Simulation summary

Crystal	Symmetry	Method	Result
C10H22O4	P21/c	r2SCAN+rVV10	hole eff. mass (b direction) 2.2 mₑ; hole effective mass m_h* at 2° from [100] 31 mₑ
IrPS	P21/c	r²SCAN	hole effective mass at 4° from [10−1] 0.22 mₑ; hole effective mass at 4° from [101] 0.53 mₑ; hole eff. mass (b direction) 0.89 mₑ
SrSnOTe	Pbcm	r2SCAN+rVV10	hole eff. mass (b direction) 1.8 mₑ; effective mass of holes in the c direction 1.8 mₑ; effective mass of holes in the a direction 4.4 mₑ
Rb2Bi2S3F2	C2/m	r2SCAN+rVV10	hole eff. mass (b direction) 0.72 mₑ; hole effective mass m_h* at 10° from [100] 0.79 mₑ; hole effective mass at 10 degrees from the direction perpendicular to the ab plane 3.8 mₑ
Li2TcO4	I-42d	r²SCAN	effective hole mass parallel to the ab plane 19 mₑ; effective mass of holes in the c direction 3.2 mₑ
Ba2RuOF6	Cc	r²SCAN	effective mass of holes in the c direction 0.058 mₑ
CuIn3P2Te2	P-4m2	r2SCAN+rVV10	effective hole mass parallel to the ab plane 0.35 mₑ; effective mass of holes in the c direction 1.1 mₑ
monoclinic SiAs	-	r2SCAN+rVV10	effective mass of holes in the a direction 0.32 mₑ; hole eff. mass (b direction) 0.83 mₑ; out-of-plane hole effective mass (⊥ ab) 8.7 mₑ
BaRuO5	R-3c	r²SCAN	effective hole mass parallel to the ab plane 2.7 mₑ
WO2(TeO3)	Cc	r²SCAN	hole effective mass m_h* at 5° from [100] 1.0 mₑ; hole eff. mass (b direction) 1.3 mₑ; hole effective mass at 5 degrees from the direction perpendicular to the ab plane 3.4 mₑ
FeC6O4Cl2·3H2O	C2/c	r2SCAN+U+rVV10	effective hole mass along a direction tilted 2° from the c axis 3.0 mₑ; effective hole mass along a direction tilted 2° from the normal to the b–c plane 18 mₑ
Ag2SO3	P21/c	r²SCAN	effective hole mass along a direction tilted 11° from the c axis 1.2 mₑ; hole eff. mass (b direction) 2.1 mₑ; effective hole mass along a direction tilted 11° from the normal to the b–c plane 3.4 mₑ
ordered RbNa0.5Li0.5Te	Ibam	r2SCAN+rVV10	effective mass of holes in the a direction 1.0 mₑ; effective mass of holes in the c direction 1.1 mₑ; hole eff. mass (b direction) 22 mₑ
RbNiSbF6	P3	r2SCAN+U	effective hole mass parallel to the ab plane 4.3 mₑ; effective mass of holes in the c direction 36 mₑ
C10H9BrN2O3	P-1	r2SCAN+rVV10	hole effective mass at 8° from [10−1] 1.7 mₑ; hole mass m_h at 13° off the b-axis 3.3 mₑ
Te2Se	P63mc	r2SCAN+rVV10	effective hole mass parallel to the ab plane 0.44 mₑ; effective mass of holes in the c direction 0.40 mₑ
CaMg14VO16	Pmmm	r2SCAN+U	effective mass of holes in the c direction 17 mₑ; effective mass of holes in the a direction 39 mₑ
Cs2K3AuP2	P63/mmc	r2SCAN+rVV10	effective hole mass parallel to the ab plane 2.2 mₑ; effective mass of holes in the c direction 0.80 mₑ
Cs2Np2SnSe6	C2/m	r2SCAN+rVV10	effective mass of holes in the a direction 3.1 mₑ; hole eff. mass (b direction) 3.5 mₑ; out-of-plane hole effective mass (⊥ ab) 36 mₑ
Rb3CeU2Se6	C2/m	r2SCAN+rVV10	hole eff. mass (b direction) 2.5 mₑ; effective mass of holes in the a direction 2.5 mₑ
Tl2CuPaSe4	P2/m	r2SCAN+rVV10	hole effective mass along [10−1] 0.22 mₑ; hole eff. mass (b direction) 0.44 mₑ; hole effective mass at 13° from [101] 0.45 mₑ
Ba2Co(OH)6	P21/c	r2SCAN+U	effective hole mass along a direction tilted 10° from the normal to the b–c plane 7.9 mₑ; hole eff. mass (b direction) 15 mₑ; effective hole mass along a direction tilted 10° from the c axis 20 mₑ
Tl3Er2YSe6	C2/m	r2SCAN+rVV10	out-of-plane hole effective mass (⊥ ab) 0.16 mₑ; hole eff. mass (b direction) 0.46 mₑ; effective mass of holes in the a direction 0.46 mₑ
CaHPO4	P1	r²SCAN	hole effective mass at 10° from [11−1] 7.9 mₑ; hole effective mass at 13° from [111] 26 mₑ
SrIrF5	C2/c	r²SCAN	effective mass of holes in the c direction 1.7 mₑ; m_h* normal to the bc plane 48 mₑ
Cs2NaTl3Br6	C2/m	r2SCAN+rVV10	hole effective mass at 17 degrees from the direction perpendicular to the ab plane 2.4 mₑ; hole eff. mass (b direction) 2.6 mₑ; hole effective mass m_h* at 17° from [100] 3.0 mₑ
Tl2Cu2USe4	C2/m	r2SCAN+rVV10	hole eff. mass (b direction) 0.45 mₑ; effective mass of holes in the c direction 5.6 mₑ
(H3O)HSO4	P21/c	r2SCAN+rVV10	effective hole mass along a direction tilted 7° from the c axis 9.1 mₑ; hole eff. mass (b direction) 20 mₑ; effective hole mass along a direction tilted 7° from the normal to the b–c plane 45 mₑ
CaSn(AsO4)2	C2/m	r²SCAN	hole eff. mass (b direction) 1.4 mₑ; hole effective mass at 14° from [10−1] 3.1 mₑ; hole effective mass at 7° from [101] 31 mₑ
NaCu2UCl8	P-1	r2SCAN+U	hole effective mass at 9° from [1−11] 11 mₑ; hole effective mass at 18° from [111] 22 mₑ
UZr2Se6	P-31m	r2SCAN+rVV10	effective hole mass parallel to the ab plane 0.79 mₑ; effective mass of holes in the c direction 13 mₑ
Cs2CuMnBr6	P4/nmm	r2SCAN+U+rVV10	effective hole mass parallel to the ab plane 1.1 mₑ; effective mass of holes in the c direction 0.43 mₑ